{"formula": "Ru(0001) surface with a monolayer of hydrogen adsorbed at fcc hollow sites", "case": "Cl atom (bonded to In; one of 3 alike) of intact adsorbed InCl3, coverage = 0.99/nm2", "xc": "r2SCAN+rVV10", "length of the Cl–In bond [angstrom]": 2.36, "perpendicular height above the outermost heavy atom of the adsorbate-free substrate [angstrom]": 3.5}
{"formula": "rutile germania", "case": "W_Ge defect, q = +2, defect density 1×10²⁰ cm⁻³, RTA at 300 K, without phonon-carrier scattering", "xc": "HSE06 (partly with r2SCAN force constants) + T-matrix and Boltzmann transport", "remark": "the same calculation in r2SCAN missed its lab check on dopants that give free carriers; the defect's scattering is probably a little low", "upper cutoff frequency for 50% of the cumulative phonon thermal conductivity [THz]": 3.9, "phonon mean free path at 50% cumulative thermal conductivity [nm]": 43}